With PBE0-D3(BJ)//ωB97X-D3(BJ), we obtain for gaseous VMe (name: methylvanadium) (remark: not checked against measurements) a vertical ionization energy of 6.89 eV, a vertical electron affinity of 0.46 eV, an adiabatic electron affinity of 0.48 eV and an anion vertical detachment energy of 0.49 eV.

Calculations on Pb solute at the Σ5(210)[001] STGB in fcc Cu (Γ = 1/0.86 atoms/nm²) with RPBE (remark: the same calculation in r2SCAN missed its lab check) yield a segregation energy from a substitutional site in bulk Cu (negative if bound) (most stable site) of -1.01 eV.

With PBEsol ΔSCF on r²SCAN+rVV10 geometries, we obtain for an O atom (bonded to H and C, and to Al of the surface) of intact adsorbed HCOOH on clean NiAl(110) (adsorbate coverage of 1.08 per nm²) (remark: not checked against measurements) a core-level O 1s binding-energy shift (relative to O bonded to H and C in gaseous HCOOH, after adding the adsorbate-free surface's work function) of -3.14 eV.

With DFT (r2SCAN), we obtain for an O atom (bonded to 1 In and 2 Ga; 3.39 Å from the defect) at an O vacancy (charge 0; the missing O was bonded to 1 In, 1 Ga and 2 Zn; nearest metals Ga at 1.7 Å, Zn at 1.7 Å, In at 2.6 Å, Zn at 2.8 Å and Ga at 3.7 Å) in amorphous InGaZnO4 cooled from the melt at 3 K/ps (remark: not checked against measurements; a learned potential made the glass; with the core hole its sign may differ) an initial-state O 1s binding-energy shift (relative to its element's mean in the defect-free film) of 0.04 eV and an initial-state O 1s binding-energy shift (relative to the same atom without the defect) of -0.33 eV.

Calculations on Mg-Nb co-doped wurtzite GaN with 16.7% Mg and 8.33% Nb on the cation sites (fully relaxed, single Ga36Mg8Nb4N48 SQS) with r²SCAN+rVV10 (remark: not checked against measurements) yield an electromechanical coupling kt² of 3.5 %.

Calculations on N occupying the oxygen site in amorphous 3:1:2 In-Ga-Zn oxide (oxygen position formerly bound to four indium atoms at 2.10, 2.18, 2.21 and 2.27 Å, Fermi level at the bottom of the conduction band, relative to half a molecule each of N2 and O2) with DFT (r2SCAN) (remark: a learned potential made the glass; not checked against measurements, and a related check on crystals missed; a single hole may be bound too weakly; one site in one model) yield a formation energy (charge 0) of 4.83 eV.

With transition-state theory on optB88-vdW//r²SCAN+rVV10, we obtain for the reaction [C4H10O3P]H* + RuCp2 → [C4H10O3P]Ru(C5H5)* + CpH (RuCp2 = bis(cyclopentadienyl)ruthenium) at a full inhibitor layer of butylphosphonic acid (bound by BuPO3H2 → PC4H10O3* + ½ H2; 5.7 per nm²), less one molecule per cell, on bare Ru(0001) (1.57 nm² cell, gas at 10 Pa) (remark: not checked against measurements; from a constrained structure, not a true saddle; the final products' energy is unknown; the reference layer relaxed to a lower form; with estimated vibrations) a log10 of the net rate per site in s⁻¹, ignoring competing reactions (150 °C) of -31.6, a log10 of the net rate per site in s⁻¹, ignoring competing reactions (250 °C) of -25.7 and a log10 of the net rate per site in s⁻¹, ignoring competing reactions (350 °C) of -21.6.

Calculations on the gas-phase dissociative electron attachment e⁻ + MoCl2(NMe2) → MoCl(NMe2) + Cl⁻ with CCSD(T)//ωB97X-D3(BJ) (remark: not checked against measurements) yield a thermochemical threshold energy at 0 K of 0.75 eV.

With ωB97M(2)//PBE0-D3(BJ), we obtain for the gas-phase reaction Ba(OiPr)2 → Ba(OiPr) + OiPr (remark: not checked against measurements) a bond dissociation enthalpy at 298 K of 386.9 kJ/mol.

Calculations on tetragonal (P42/nmc) Hf0.5Zr0.5O2:Ta,N with Ta at a cation-site fraction of 6.25% and N at an anion-site fraction of 3.12% (fully relaxed, single Hf15Zr15Ta2O62N2 SQS) with DFT (LDA) (remark: the same calculation in r2SCAN+rVV10 missed its lab check) yield an energy relative to the polar Pca21 phase of 44.3 meV per formula unit.

With ωB97M-V//r²SCAN+rVV10, we obtain for the reaction AlBr2* + F* → Al vacancy + AlFBr2(g) at a top Al atom (originally bonded to 3 F and 3 O) on fluorine-passivated α-Al2O3(0001) with 10.2 fluorine atoms per nm² (after surface restructuring, in a cell of 1.37 nm²) (remark: not checked against measurements; the starting site has a lower form; the surface has many rebuilt forms, and lower ones may exist) a desorption energy of the etch product of 4.48 eV.

With r²SCAN + harmonic transition-state theory, we obtain for an O vacancy near the interface of amorphous Al2O3 on amorphous InGaZn4O7 (6.4 Å into the amorphous InGaZn4O7 from interface 1, total charge +1, reaction: H in the O vacancy → the vacancy + H on a nearby anion) (remark: one path at one site in one model; only H's modes are counted; no tunnelling; not checked against measurements) a kinetic isotope effect on the forward rate, hydrogen over deuterium (at 125 °C) of 1.7 and a kinetic isotope effect on the forward rate, hydrogen over deuterium (at 400 °C) of 1.5.